DFT results

adsorbate-free Ru(0001), band of the rock of CH3 bonded to N (mixed with the antisymmetric N-C stretch of CH3 bonded to N; the 3rd highest in wavenumber of 3 such; 2 modes per cell) at the reacting site before the step SiMe3* → SiMe2* + Me* (earlier: SiMe3(NMe2) dissociates at its bond to NMe2), 1.0 nm² supercell
functional: r2SCAN+rVV10
fraction of the band's vibrational character from the assigned motion: 70 %

amorphous In-Ga-Zn oxide (In:Ga:Zn = 2:1:2), O atom (of a hydroxyl; neighbours Ga at 2.00 Å (which has 5 O), In at 2.13 Å (5 O), In at 2.47 Å (5 O); H at 1.000 Å; 1.0 Å from the defect) at interstitial H (charge +1; as a hydroxyl; nearest metals Zn at 2.5 Å, Ga at 2.5 Å, Zn at 2.5 Å, In at 2.7 Å and In at 2.7 Å)
functional: r2SCAN ΔSCF
remark: a learned potential made the glass; includes a lasting rearrangement of the glass; without the cell's charged background, about 0.2 eV higher per unit of positive charge
ΔEB(O 1s) with respect to the pristine-film O average: 0.98 eV

(10-10) facet of LaCl3, ligand transfer Cl* + Zn(C2H5)2 → C2H5* + ZnCl(C2H5), which hands C2H5 to a top La atom (originally bonded to 8 Cl), surface unit cell of 1.96 nm²
functional: r2SCAN+rVV10
remark: not checked against measurements
E_ads before reaction (negative = bound): -0.90 eV
E_rxn, isolated reactants to isolated products: 1.00 eV
energy of reaction from the isolated reactants to the adsorbed products, without desorption: 0.00 eV
desorption energy of the volatile product: 1.00 eV

amorphous InZnO_x (In/Zn = 1/1), O atom (of those within 4 Å) whose 1s level changes most at interstitial H (charge -1)
functional: LAK on r2SCAN geometries
remark: such values missed their lab check; a learned potential made the glass; some sites may ionize in a larger cell; some sites aren't minima in HSE06; some sites include a lasting rearrangement of the glass; most sites probably have a lower form
mean abs(C_Q) of ¹⁷O over 6 sites coordinated by 3 In: 4.22 MHz
average magnitude of C_Q = e²qQ/h for ¹⁷O over the 7 sites with a bonding environment of 1 In and 3 Zn: 2.65 MHz